First-principles data

rhombohedral Ag4BaSb2 (R-3m, No. 166) by r²SCAN => mean atomic volume 24.9 Å3/atom